{"compound": "NbCoP", "space_group": "P31m", "system": "neutral vacant Nb site, 27-atom cell", "method": "HSEsol", "electronic density of states near the Fermi level (within about 0.4 eV) [states/eV per atom]": 0.444}
{"compound": "Rb2NbO3F(100)", "space_group": "I4mm", "system": "10.0 Å film", "method": "GAM", "conduction band minimum below the vacuum level [eV]": 2.9}
{"compound": "Ba2AuO2Cl", "space_group": "R-3m", "system": "I replacing Cl, 1 in 7", "method": "DD-RSH-CAM", "computed max. energy gap near E_F [eV]": 5.121, "computed electronic gap between occupied and empty levels [eV]": 5.121}
{"compound": "YNiF5(110)", "space_group": "C2/c", "system": "10.1 Å film", "method": "BEEF-vdW", "remark": "not the ground state", "maximum site-projected spin moment [Bohr magnetons]": 1.707}
{"compound": "Ta2NbP(010)", "space_group": "Cmcm", "system": "4.8 Å film", "method": "r²SCAN", "electronic density of states near the Fermi level (within about 0.2 eV) [states/eV per atom]": 1.044}
{"compound": "Cu2ZnGeTe4", "space_group": "I-4", "system": "V substituting for Cu (site 2 of 2), 1 in 8", "method": "r²SCAN", "a-axis lattice constant [Å]": 6.059, "lattice parameter c [Å]": 12.09, "avg. dopant–NN distance (4 neighbors) [Å]": 2.641, "relative change in volume per atom [%]": 2.018}
{"compound": "MoPd2", "space_group": "R-3m", "system": "(0001) surface, 13.4 Å film", "method": "r²SCAN", "electronic density of states near the Fermi level (within about 0.2 eV) [states/eV per atom]": 1.012}
{"compound": "MgCu3Zn9", "space_group": "P-1", "system": "neutral Mg-on-Cu antisite (next to 2 Cu and 8 Zn), 26-atom cell", "method": "HSE06", "electronic density of states near the Fermi level (within about 0.4 eV) [states/eV per atom]": 0.263}